DFT results

cubic Y2O3 (space group Ia-3), Si on Y's site next to a vacancy of O, charge 0, spin 1/2, on the Y site with 6 O at a mean 2.28 Å, about C1 symmetry / HSE06 hybrid DFT (remark: this charge is never the stable one) / combined contribution of all oxygen atoms to the net spin magnetisation: 0.28 electrons / combined contribution of all silicon atoms to the net spin magnetisation: 0.42 electrons / combined contribution of all yttrium atoms to the net spin magnetisation: 0.30 electrons
monoclinic zirconia (space group P2$_{1}$/c, no. 14), rhodium atom occupying a zirconium lattice site (Rh$_{\mathrm{Zr}}$), q = -2, S = 1/2, approximately C1 symmetry / HSE06 hybrid DFT (remark: this charge is never the stable one) / combined contribution of all oxygen atoms to the net spin magnetisation: 0.16 electrons / combined contribution of all rhodium atoms to the net spin magnetisation: 0.82 electrons / combined contribution of all zirconium atoms to the net spin magnetisation: 0.02 electrons